First-principles data

According to optB88-vdW//rev-vdW-DF2, the reaction NH3* + Cl* → NH2* + HCl* on Si-terminated MnP-type RhSi(011) (axes b < a < c) (remark: the same calculation in rev-vdW-DF2 missed its lab check; a lower minimum lies just before the saddle) has a reaction barrier referenced to the separately adsorbed reactants of 1.26 eV.
According to ωB97M-V/C-PCM//B3LYP-D4, the aqueous cleavage of the Ga-N bond of Ga(OH)2(H2O)-NHGa(OH)2(H2O) (a cluster model of GaN) by oxalic acid (3 further explicit waters, etchant at 1 mol/L, a path on which the metal first binds the new group) (remark: this method missed its lab check; in ωB97M-V/SMD it lies below a neighboring minimum, so is no barrier from that side; the vibrations don't confirm a saddle; includes the metal's uptake of water; the metal may hold too few waters; forms with a further bridge, which can be much lower, were left out) has a Gibbs free energy change at 25 °C from the separated reactants to transition state 1 (Ga-O bond-forming step) of 4.0 kJ mol⁻¹.
At the scalar-relativistic r2SCAN level, a free pair of neutral nickel and molybdenum atoms (lowest electronic state found) shows a highest occupied molecular orbital energy at a separation of 0.6 Å of -4.54 eV, a highest occupied molecular orbital energy at a separation of 0.7 Å of -4.31 eV, a highest occupied molecular orbital energy at a separation of 0.8 Å of -4.33 eV, a highest occupied molecular orbital energy at a separation of 0.9 Å of -4.38 eV, a highest occupied molecular orbital energy at a separation of 1 Å of -4.41 eV and a highest occupied molecular orbital energy at a separation of 1.1 Å of -4.36 eV.
According to optB88-vdW//rev-vdW-DF2, F transfer from Al(N(CH3)2)2F* to the Al/Rh-terminated RhAl(110) surface to give Al(N(CH3)2)2* and F* (remark: this method puts whole depositions too far uphill) has a ΔEr (each adsorbed species calculated separately) of 0.87 eV.
At the HSE06//r2SCAN+rVV10 level, the reaction O(surface) + 1/2 S2(g) → S(surface) + 1/2 O2(g) on rearranged form of bare monoclinic HfO2(001), after replacing 5.7 O per nm² by S (1.05 nm² cell) (remark: not checked against measurements; a rebuilt layer, which a real surface needn't reach) shows an integral reaction energy at this coverage, averaged from zero coverage of 1.63 eV.
According to DFT (r2SCAN), an O atom (bonded to 4 In; 2.40 Å from the defect) at interstitial H (charge +1; as a hydroxyl; nearest metals In at 2.6 Å, In at 2.6 Å, Ga at 2.8 Å, In at 2.8 Å and In at 3.2 Å) in a-InGaO (In:Ga = 3:1) (remark: not checked against measurements; a learned potential made the glass; includes a lasting rearrangement of the glass; without the cell's charged background, about 0.2 eV higher per unit of positive charge; with the core hole its sign may differ) has an initial-state chemical shift of the O 1s binding energy from its mean in the defect-free film of 0.20 eV and an initial-state ΔBE(O 1s) vs. the same atom without the defect of -0.16 eV.
According to r2SCAN+rVV10, Pca2₁ Hf0.5Zr0.5O2 with 6.25% La on cation sites, compensated by vacancies on 1.56% of O sites ((001) film at -3% biaxial strain, one quasi-random Hf15Zr15La2O63 cell, single domain, axis 1 the long one and 3 along the polarization as counted from fluorite) has a clamped-ion elastic constant C33 of 443 GPa.
According to LAK on r2SCAN geometries, an O atom (bonded to 4 In; 2.63 Å from the defect) at an O vacancy (charge 0; the missing O was bonded to 2 In and 1 Ga; nearest metals In at 1.5 Å, In at 1.6 Å, Ga at 2.9 Å, Ga at 3.1 Å and In at 3.4 Å) in amorphous InGaZnO_x (In/Ga/Zn molar ratio 3/1/2) (remark: such values missed their lab check; a learned potential made the glass; it may ionize in a larger cell; includes a lasting rearrangement of the glass) has a ¹⁷O C_Q of -1.91 MHz.
According to r2SCAN+rVV10//rev-vdW-DF2, the elementary step CH3CH(CH3)NCCH2* → CH3C(CH3)NCCH2* + H* at the Ni/Si-terminated (111) surface of NiSi (remark: the same calculation in rev-vdW-DF2 missed its lab check) has an activation barrier relative to the adsorbed reactant of 1.10 eV and an apparent activation barrier, referenced to the gas-phase reactant of -1.90 eV.
According to rev-vdW-DF2//r2SCAN+rVV10, the reaction HI(g) → I(surface) + 1/2 H2(g) on Al(110) surface carrying 1.1 adsorbed iodine atoms per nm², with no termination before adsorption (0.90 nm² cell) (remark: r2SCAN+rVV10 missed its lab check) has an integral reaction energy at this coverage, averaged from zero coverage of -1.58 eV.
According to RPBE//rev-vdW-DF2, Al(CH3)_ads + H_ads → Al_ads + CH4_ads on the (111) surface of molybdenum (remark: this method puts whole depositions too far uphill) has a ΔEr (each adsorbed species calculated separately) of 0.00 eV.
According to DFT (r2SCAN), the asymmetric 61.9° grain boundary (1 -5 5)/(-7 -1 1) (Σ17) in fluorite AuAl2 has a site-to-nucleus distance of the largest interstitial site of 2.59 Å.
According to DFT (r2SCAN), an O atom (bonded to 2 In and 2 Zn; 3.13 Å from the defect) at an O vacancy holding one H (charge -1; as H on metal; the missing O was bonded to 3 In and 1 Zn; nearest metals Zn at 1.7 Å, In at 2.0 Å, In at 2.3 Å, In at 2.3 Å and Zn at 3.0 Å) in InGaZnO4 in the amorphous phase (remark: not checked against measurements; a learned potential made the glass; it may ionize in a larger cell; metals trap two of the electrons, and in HSE06 such forms are almost never as stable as charge +1; without the cell's charged background, about 0.2 eV higher per unit of positive charge; with the core hole its sign may differ) has an initial-state chemical shift of the O 1s binding energy from its mean in the defect-free film of -0.09 eV and an initial-state ΔBE(O 1s) vs. the same atom without the defect of -0.02 eV.
According to DFT (r2SCAN), a Zn atom (bonded to 4 O; 3.15 Å from the defect) at an O vacancy (charge +2; the missing O was bonded to 1 In and 2 Zn; nearest metals In at 2.3 Å, Zn at 2.6 Å, Zn at 2.9 Å, Zn at 2.9 Å and Zn at 3.1 Å) in amorphous InGaZnO_x (In/Ga/Zn molar ratio 1/3/6) (remark: not checked against measurements; a learned potential made the glass; without the cell's charged background, about 0.2 eV higher per unit of positive charge; with the core hole its sign may differ) has an initial-state chemical shift of the Zn 1s binding energy from its mean in the defect-free film of 0.28 eV and an initial-state ΔBE(Zn 1s) vs. the same atom without the defect of 0.10 eV.
According to RPBE on rescaled r2SCAN geometries, an unsupported 0.44-nm-thick nanosheet with (112) faces, made of NbP [I41md] (4 atomic layers, unlike faces with the top one Nb-terminated, 300 K, current along [11-1]) (remark: not checked against measurements; gapped, so only thermal carriers conduct and the value is very unsure) has a conductance per unit width in the ballistic limit of 0.260 G₀/nm, a conductance per unit cross-section in the ballistic limit of 0.0458 ×10¹⁵ S/m², a ballistic G/A as a fraction of the bulk value of 1.24 and a fraction of bulk conductivity at the same constant scattering time of 0.783.
According to r2SCAN+rVV10, a surface Cu atom (bonded to 9 Cu, and to Cl of the adsorbate; 0.1 Å above the adsorbate-free surface's top heavy atom; one of 3 alike) beside the adsorbed product of the step MoO2Cl2 → MoO2Cl* + Cl* on uncovered (111) face of copper (coverage 1.14 per nm²) (remark: the product may have lower forms) has a length of the shortest copper–copper bond of 2.47 Å, an upper end of the Cu–Cu bond-length range of 2.61 Å and a length of the Cu-Cl bond to the adsorbed species of 2.36 Å.
At the RPBE//rev-vdW-DF2 level, the (001) facet of θ-CuAl2, Al-terminated, with adsorbed CH (1.46 nm² cell) (remark: not checked against measurements; the surface itself rearranges) shows an average formation energy per adsorbate with respect to CH4 and H2 gases, 2.7 adsorbates/nm² of 0.94 eV, an average formation energy per adsorbate with respect to CH4 and H2 gases, 5.5 adsorbates/nm² of 0.93 eV, an average formation energy per adsorbate with respect to CH4 and H2 gases, 6.2 adsorbates/nm² of 1.07 eV, an average formation energy per adsorbate with respect to CH4 and H2 gases, 6.8 adsorbates/nm² of 1.16 eV, an average formation energy per adsorbate with respect to CH4 and H2 gases, 8.2 adsorbates/nm² of 1.32 eV and an average formation energy per adsorbate with respect to CH4 and H2 gases, 8.9 adsorbates/nm² of 1.40 eV.
At the transition-state theory on ωB97M-V//r2SCAN+rVV10 level, the reaction O-AlMe2* + H2O + H2O → O-AlMe(OH)* + CH4 + H2O (co-reactant's ligand exchange; following O-H* + AlMe3 → O-AlMe2* + CH4; the grafted Al is bonded to one O and one OH of the surface) on hydroxylated α-cristobalite SiO2(101) with 4.9 single silanols per nm² (1.63 nm² cell) (remark: r2SCAN+rVV10 missed its lab check on barriers; other bonds change too) shows a common logarithm of the rate constant in s⁻¹ for the adsorbed reactant to cross the barrier at 100 °C of 4.0, a common logarithm of the rate constant in s⁻¹ for the adsorbed reactant to cross the barrier at 200 °C of 5.9, a common logarithm of the rate constant in s⁻¹ for the adsorbed reactant to cross the barrier at 300 °C of 7.1 and a common logarithm of the rate constant in s⁻¹ for the adsorbed reactant to cross the barrier at 400 °C of 8.0.
At the PBEsol (partly with r2SCAN force constants) + T-matrix and Boltzmann transport level, Na replacing Si in 4H-SiC (4H polytype, quasi-cubic (k) Si site, charge -3, no free-carrier scattering, 1e20 defects/cm³) (remark: the same calculation in r2SCAN missed its lab check on dopants that give free carriers; the defect's scattering is probably a little low; from a small supercell, whose images affect the defect strongly) shows a κL (⊥ c, 300 K) of 220 W/m-K and a κL ∥ c at 300 K of 192 W/m-K.
According to RPBE//rev-vdW-DF2, BOC(CH3)(CHC(CH3)(O))(ads) on Ru(10-15) (remark: the same calculation in rev-vdW-DF2 missed its lab check) has a reaction energy of formation from gaseous BH3, H2O, CH4 and H2 of 3.61 eV.
At the ωB97M-V/C-PCM//B3LYP-D4 level, the aqueous cleavage of the Si-O bond of SiH2(SiH3)-OH (a cluster model of silicon) by F⁻ (3 further explicit waters, etchant at 1 mol/L, associative path) (remark: this method missed its lab check) shows a G(reactant complex) − G(separated reactants) at 25 °C of 19.5 kJ mol⁻¹, a ΔG of the adduct intermediate with respect to the separate reactants at 25 °C of 24.7 kJ mol⁻¹ and a Gibbs free energy of the product complex relative to the separated reactants at 25 °C of 26.1 kJ mol⁻¹.
At the rev-vdW-DF2 level, the reaction Al(C2H5)(Cp)* → Al(C2H5)* + (Cp)* on Al-terminated RuAl(100) (remark: the barrier may be too low, as DFT didn't follow the whole path) shows a r(Al···C) of the scissile bond in the transition structure of 3.20 Å, a ν‡ (magnitude of the imaginary frequency, fixed slab) of 32 cm-1, a net adsorbate charge at the transition state from Bader analysis of -2.28 e and a ZPE correction to Ea,fwd of -0.04 eV.
According to B2GP-PLYP-D3(BJ)//ωB97X-D3(BJ), the gas-phase dissociation AlCl2(NCO) → AlCl(NCO) + Cl (remark: not checked against measurements) has a BDE(0 K) of 4.96 eV.
According to optB88-vdW//rev-vdW-DF2, the reaction MoCl5* + Si* → MoCl4* + SiCl* on Si-terminated tetragonal MoSi2(112) precovered with 16.9 Si per nm² (1.24 nm² cell) (remark: the same calculation in rev-vdW-DF2 missed its lab check on clean surfaces' barriers; the surface itself rearranges; the layer rearranges into a lower form than its reference; the layer has a lower arrangement that the search missed) has a reaction barrier referenced to the separately adsorbed reactants of 0.70 eV.